rev-vdW-DF2 predicts that an ordered monolayer of the carboxylic acid C13H23F3O2 (R-COOH → RCOO* + ½ H2, R = 12,12,12-trifluorododecyl) on clean (110) facet of RuAl (surface density 3.99 molecules per nm², 1 in each cell) (remark: this kind of calculation missed its lab check; r2SCAN+rVV10's magnetism here may be an artefact; such changes were mostly too negative) has a work function shift relative to the uncoated surface of 0.08 eV. optB88-vdW on rev-vdW-DF2 geometries predicts that an ordered monolayer of the sulfonic acid C6H6O3S (R-SO3H → RSO3* + ½ H2, R = phenyl) on clean Co(0001) (surface density 4.76 molecules per nm², 2 in each cell) (remark: this kind of calculation missed its lab check; such changes were mostly too negative; noisy by about 0.05 eV) has a work function shift relative to the uncoated surface of -2.67 eV. BEEF-vdW on rev-vdW-DF2 geometries gives an ordered monolayer of the phosphonic acid C11H25O3P (R-PO(OH)2 → RPO3H* + ½ H2, R = undecyl) on clean Ta(110) (surface density 4.35 molecules per nm², 1 in each cell) (remark: this kind of calculation missed its lab check; such changes were mostly too negative) a work function shift relative to the uncoated surface of -2.41 eV. optB88-vdW on rev-vdW-DF2 geometries gives an ordered monolayer of the thiol C11H25NS (R-SH → RS* + ½ H2, R = 11-aminoundecyl) on clean W(110) (surface density 4.04 molecules per nm², 2 in each cell) (remark: this kind of calculation missed its lab check; such changes were mostly too negative; noisy by about 0.05 eV) a work function shift relative to the uncoated surface of -2.49 eV. r2SCAN+rVV10 on rev-vdW-DF2 geometries predicts that an ordered monolayer of the carboxylic acid C7H5F9O2 (R-COOH → RCOO* + ½ H2, R = 1H,1H,2H,2H-perfluorohexyl) on clean Mo(110) (surface density 2.38 molecules per nm², 1 in each cell) (remark: this kind of calculation missed its lab check; such changes were mostly too negative; a carboxylate has bent over, and binds through its carbon too) has a work function shift relative to the uncoated surface of 0.37 eV. r2SCAN+rVV10 on rev-vdW-DF2 geometries predicts that an ordered monolayer of the phosphonic acid C6H7O3P (R-PO(OH)2 → RPO3H* + ½ H2, R = phenyl) on clean Al(111) (surface density 3.63 molecules per nm², 1 in each cell) (remark: this kind of calculation missed its lab check; such changes were mostly too negative; a thicker slab binds a little more weakly) has a work function shift relative to the uncoated surface of -1.89 eV. BEEF-vdW on rev-vdW-DF2 geometries gives an ordered monolayer of the aminosilane C16H37NSi (O-H* + R-SiMe2(NMe2) → O-SiMe2R* + HNMe2, R = dodecyl) on Si(111), with one OH on each top Si atom (surface density 2.23 molecules per nm², 2 in each cell) (remark: this kind of calculation missed its lab check; such changes were mostly too negative) a ΔΦ (vacuum level shift, no band bending) of -0.23 eV. optB88-vdW on rev-vdW-DF2 geometries predicts that an ordered monolayer of the thiol C6H6S (R-SH → RS* + ½ H2, R = phenyl) on clean Re(0001) (surface density 5.08 molecules per nm², 2 in each cell) (remark: this kind of calculation missed its lab check; such changes were mostly too negative; noisy by about 0.05 eV) has a work function shift relative to the uncoated surface of -1.98 eV. rev-vdW-DF2 gives an ordered monolayer of the phosphonic acid C6H6F9O3P (R-PO(OH)2 → RPO3H* + H*, R = 1H,1H,2H,2H-perfluorohexyl, H* on a surface anion) on clean (10-10) facet of AlN (surface density 3.24 molecules per nm², 1 in each cell) (remark: this kind of calculation missed its lab check; such changes were mostly too negative; protons moved, so the layer isn't quite the equation's product) a ΔΦ (vacuum level shift, no band bending) of 2.59 eV. BEEF-vdW on rev-vdW-DF2 geometries gives an ordered monolayer of the alcohol C10H5F17O (R-OH → RO* + H*, R = 1H,1H,2H,2H-perfluorodecyl, H* on a surface anion) on bare hexagonal La2O3(0001) (3.74 molecules per nm², 2 per cell) (remark: this kind of calculation missed its lab check; such changes were mostly too negative; includes a rearrangement of the surface) a ΔΦ (vacuum level shift, no band bending) of 0.71 eV. rev-vdW-DF2 predicts that an ordered monolayer of the amine C4H11N (R-NH2 → RNH2*, R = butyl) on clean (100) facet of TiN (surface density 3.2 molecules per nm², 2 in each cell) (remark: this kind of calculation missed its lab check; such changes were mostly too negative; its size may be too small, as electrons can leak through the layer) has a work function shift relative to the uncoated surface of -1.42 eV. r2SCAN+rVV10 on rev-vdW-DF2 geometries predicts that an ordered monolayer of the alcohol C4H10O (R-OH → RO* + H*, R = butyl, H* on a surface anion) on adsorbate-free β-phase Ga2O3(010) (surface density 4.37 molecules per nm², 3 in each cell) (remark: this kind of calculation missed its lab check; such changes were mostly too negative; includes a rearrangement of the surface) has a ΔΦ (vacuum level shift, no band bending) of -1.23 eV. rev-vdW-DF2 gives an ordered monolayer of the carboxylic acid C12H25NO2 (R-COOH → RCOO* + ½ H2, R = 11-aminoundecyl) on clean Ni(111) (surface density 3.85 molecules per nm², 1 in each cell) (remark: this kind of calculation missed its lab check; such changes were mostly too negative) a work function shift relative to the uncoated surface of -1.96 eV. BEEF-vdW on rev-vdW-DF2 geometries gives an ordered monolayer of the sulfonic acid C18H38O3S (R-SO3H → RSO3* + H*, R = octadecyl, H* on a surface anion) on bare wurtzite ZnO(10-10) (3.98 molecules per nm², 2 per cell) (remark: this kind of calculation missed its lab check; such changes were mostly too negative) a ΔΦ (vacuum level shift, no band bending) of 0.01 eV. r2SCAN+rVV10 on rev-vdW-DF2 geometries predicts that an ordered monolayer of the amine C10H6F17N (R-NH2 → RNH2*, R = 1H,1H,2H,2H-perfluorodecyl) on clean Au(111) (surface density 2.29 molecules per nm², 1 in each cell) (remark: this kind of calculation missed its lab check; such changes were mostly too negative; without the herringbone reconstruction) has a work function shift relative to the uncoated surface of -0.94 eV. optB88-vdW on rev-vdW-DF2 geometries predicts that an ordered monolayer of the carboxylic acid C8H8O2 (R-COOH → RCOO* + ½ H2, R = benzyl) on clean Ir(111) (surface density 4.49 molecules per nm², 2 in each cell) (remark: this kind of calculation missed its lab check; such changes were mostly too negative; noisy by about 0.05 eV) has a work function shift relative to the uncoated surface of -1.89 eV. r2SCAN+rVV10 on rev-vdW-DF2 geometries predicts that an ordered monolayer of the phosphonic acid C7H9O3P (R-PO(OH)2 → RPO3H* + ½ H2, R = benzyl) on bare NiAl(110) (3.46 molecules per nm², 2 per cell) (remark: this kind of calculation missed its lab check; such changes were mostly too negative) has a work function shift relative to the uncoated surface of -1.55 eV. BEEF-vdW on rev-vdW-DF2 geometries predicts that an ordered monolayer of the thiol C6H5F9S (R-SH → RS* + ½ H2, R = 1H,1H,2H,2H-perfluorohexyl) on clean Rh(111) (surface density 2.3 molecules per nm², 1 in each cell) (remark: this kind of calculation missed its lab check; such changes were mostly too negative) has a work function shift relative to the uncoated surface of 0.06 eV. BEEF-vdW on rev-vdW-DF2 geometries gives an ordered monolayer of the thiol C4H10S (R-SH → RS* + ½ H2, R = butyl) on clean Ru(10-10) (surface density 3.49 molecules per nm², 2 in each cell) (remark: this kind of calculation missed its lab check; such changes were mostly too negative) a work function shift relative to the uncoated surface of -1.20 eV. BEEF-vdW on rev-vdW-DF2 geometries gives an ordered monolayer of C6H6O (R-OH → RO* + H*, R = phenyl, H* on a surface anion) on bare m-ZrO2(001) surface (surface density 3.73 molecules per nm², 1 in each cell) (remark: this kind of calculation missed its lab check; such changes were mostly too negative; the surface may rebuild to a lower form) a ΔΦ (vacuum level shift, no band bending) of -0.64 eV. rev-vdW-DF2 gives an ordered monolayer of the amine C8H19N (R-NH2 → RNH2*, R = octyl) on bare Ag(111) (3.97 molecules per nm², 2 per cell) (remark: this kind of calculation missed its lab check; such changes were mostly too negative; not every molecule is bonded to the surface) a work function shift relative to the uncoated surface of -1.68 eV. optB88-vdW on rev-vdW-DF2 geometries predicts that an ordered monolayer of the thiol C11H22S (R-SH → RS* + H*, R = undec-10-enyl, H* on a surface anion) on bare rutile TiO2(110) (surface density 2.61 molecules per nm², 1 in each cell) (remark: this kind of calculation missed its lab check; sensitive to the slab's thickness; such changes were mostly too negative; protons moved, so the layer isn't quite the equation's product) has a ΔΦ (vacuum level shift, no band bending) of -1.21 eV. BEEF-vdW on rev-vdW-DF2 geometries gives an ordered monolayer of the phosphonic acid C12H27O3P (R-PO(OH)2 → RPO3H* + ½ H2, R = dodecyl) on bare CoSi2(111), ending in a Si-Co-Si trilayer (surface density 3.28 molecules per nm², 2 in each cell) (remark: this kind of calculation missed its lab check; such changes were mostly too negative) a work function shift relative to the uncoated surface of -1.11 eV. BEEF-vdW on rev-vdW-DF2 geometries gives an ordered monolayer of the phosphonic acid C6H2F5O3P (R-PO(OH)2 → RPO3H* + H*, R = pentafluorophenyl, H* on a surface anion) on bare m-WO3(001) surface (surface density 3.69 molecules per nm², 2 in each cell) (remark: this kind of calculation missed its lab check; such changes were mostly too negative; protons moved, so the layer isn't quite the equation's product) a ΔΦ (vacuum level shift, no band bending) of -0.52 eV. BEEF-vdW on rev-vdW-DF2 geometries gives an ordered monolayer of C6H6O (R-OH → RO* + H*, R = phenyl, H* on a surface anion) on bare tetragonal SrTiO3(001), SrO-ended (surface density 2.2 molecules per nm², 2 in each cell) (remark: this kind of calculation missed its lab check; such changes were mostly too negative) a ΔΦ (vacuum level shift, no band bending) of 1.76 eV. r2SCAN+rVV10 on rev-vdW-DF2 geometries predicts that an ordered monolayer of the thiol C6H5F9S (R-SH → RS* + H*, R = 1H,1H,2H,2H-perfluorohexyl, H* on a surface anion) on bare m-HfO2(001) surface (surface density 3.79 molecules per nm², 1 in each cell) (remark: this kind of calculation missed its lab check; such changes were mostly too negative; the surface may rebuild to a lower form) has a ΔΦ (vacuum level shift, no band bending) of 0.38 eV. r2SCAN+rVV10 on rev-vdW-DF2 geometries gives an ordered monolayer of the thiol C18H38S (R-SH → RS* + ½ H2, R = octadecyl) on bare Ti(0001) (3.85 molecules per nm², 2 per cell) (remark: this kind of calculation missed its lab check; r2SCAN+rVV10's magnetism here may be an artefact; such changes were mostly too negative; without spin, though the layer may be magnetic) a work function shift relative to the uncoated surface of -1.95 eV. BEEF-vdW on rev-vdW-DF2 geometries predicts that an ordered monolayer of the thiol C6H6S (R-SH → RS* + ½ H2, R = phenyl) on clean Pd(111) (surface density 3.81 molecules per nm², 2 in each cell) (remark: this kind of calculation missed its lab check; r2SCAN+rVV10's magnetism here may be an artefact; such changes were mostly too negative) has a work function shift relative to the uncoated surface of -1.44 eV. BEEF-vdW on rev-vdW-DF2 geometries gives an ordered monolayer of the alkyne C6H10 (R-C≡CH → RCC* + ½ H2, R = butyl) on bare Pt(111) (5 molecules per nm², 1 per cell) (remark: this kind of calculation missed its lab check; such changes were mostly too negative) a work function shift relative to the uncoated surface of -2.16 eV. rev-vdW-DF2 gives an ordered monolayer of the phosphonic acid C4H11O3P (R-PO(OH)2 → RPO3H* + H*, R = butyl, H* on a surface anion) on clean (10-10) facet of GaN (surface density 2.43 molecules per nm², 2 in each cell) (remark: this kind of calculation missed its lab check; such changes were mostly too negative; protons moved, so the layer isn't quite the equation's product) a ΔΦ (vacuum level shift, no band bending) of 0.50 eV. r2SCAN+rVV10 on rev-vdW-DF2 geometries predicts that an ordered monolayer of the thiol C10H5F17S (R-SH → RS* + ½ H2, R = 1H,1H,2H,2H-perfluorodecyl) on clean (100) facet of TiC (surface density 3.06 molecules per nm², 2 in each cell) (remark: this kind of calculation missed its lab check; such changes were mostly too negative) has a work function shift relative to the uncoated surface of -0.20 eV. r2SCAN+rVV10 on rev-vdW-DF2 geometries gives an ordered monolayer of the carboxylic acid C19H38O2 (R-COOH → RCOO* + H*, R = octadecyl, H* on a surface anion) on bare α-Al2O3(1-102) (2.74 molecules per nm², 2 per cell) (remark: this kind of calculation missed its lab check; such changes were mostly too negative) a ΔΦ (vacuum level shift, no band bending) of -1.06 eV.